First-principles data

Formula  Symmetry  Functional  Calculated band gap Eg [eV]
Ac₂La₄O₈IBr  I4/mmm, No. 139  MS0  3.37